| compound | method | remark | result |
|---|---|---|---|
| amorphous Co63Fe19B18 | r2SCAN | a learned potential made the glass; this method failed its lab check | vibrational thermal conductivity κ_vib (300 K) 0.91 W m-1 K-1 |
| glassy 24Al₂O₃-37.3SiO₂-29.3TiO₂-9.3Y₂O₃ (mol%) | r2SCAN+rVV10 | a learned potential made the glass | density 3.397 g/cm³; E 107.494 GPa; average cation CN 4.921; avg. bond length 1.900 Å; per-atom formation energy -3.247 eV per atom |